First-principles data

* a Si dangling bond (backed by three O) near the interface of SiO2 on Si(001) (model 2), 2.6 Å into the amorphous SiO2 from interface 1, total charge 0, reaction: Si• + NH3 → Si-NH2 + H: RPBE (remark: one path at one site in one model; the bonds that change differ from those named; the released atom ends up bonded, not free; only one step of a longer route, starting from an intermediate; not checked against measurements) final-state energy relative to the isolated neutral dangling bond and gas-phase NH₃ -0.14 eV